With r2SCAN molecular dynamics, we obtain for the recoil ejection of O from the surface of adsorbate-free amorphous Al2O3 (outward normal impulse on the oxygen atom, bound to the surface via 3 aluminum neighbors and recessed 0.71 Å from the highest atom, 1.11 nm² simulation cell at 0 K) (remark: not checked against measurements; a learned potential made the glass; from the kinematics of one elastic head-on hit from behind, so not a sputtering threshold) a kinematic minimum of the He ion energy for producing the threshold recoil of 18.5 eV, a kinematic minimum of the Ne ion energy for producing the threshold recoil of 12.0 eV, a kinematic minimum of the Ar ion energy for producing the threshold recoil of 14.5 eV, a kinematic minimum of the Kr ion energy for producing the threshold recoil of 22.0 eV, a kinematic minimum of the Xe ion energy for producing the threshold recoil of 30.6 eV and a threshold electron energy for knock-on ejection of 80.2 keV. Calculations on the recoil ejection of F from the surface of initially adsorbate-free Mo(110) slab with F added at an areal density of 14.3 nm⁻² (momentum imparted along the outward normal to the topmost atom, F, held to the surface by 2 F-Mo bonds, 0.84 nm² surface cell at 0 K) with r2SCAN molecular dynamics (remark: this method missed its lab check on differences between elements' cohesive energies; from the kinematics of one elastic head-on hit from behind, so not a sputtering threshold) yield a kinematic minimum of the He ion energy for producing the threshold recoil of 9.30 eV, a kinematic minimum of the Ne ion energy for producing the threshold recoil of 5.35 eV, a kinematic minimum of the Ar ion energy for producing the threshold recoil of 6.12 eV, a kinematic minimum of the Kr ion energy for producing the threshold recoil of 8.87 eV, a kinematic minimum of the Xe ion energy for producing the threshold recoil of 12.1 eV and a threshold electron energy for knock-on ejection of 44.4 keV.